First-principles data

hybrid DFT (HSE06) predicts that BeAlSiPN2 [Cc] (remark: doubtful: it includes the strain energy of another functional's geometry) has an energy relative to the composition-weighted average of BeAlSiN3 and BeAlSiP3 in their Cc forms of 215.5 meV atom⁻¹.